Simulation summary

r2SCAN+rVV10 gives the reaction Hf(MeCp)2Me(OMe) → C14H19HfO* + H* (by C-H scission; Hf(MeCp)2Me(OMe) = methoxo(methyl)bis(methylcyclopentadienyl)hafnium) at a full inhibitor layer of 3-hexyne (bound by hexyne → C6H9* + ½ H2; 3.4 per nm²), less one molecule per cell, on clean W(110) (1.48 nm² cell) (remark: an unconfirmed saddle) a Bader charge of the reacting W atom at the transition state of 0.25 e, a Bader charge of the reacting C atom at the transition state of -0.20 e and a Bader charge of the reacting H atom at the transition state of -0.25 e.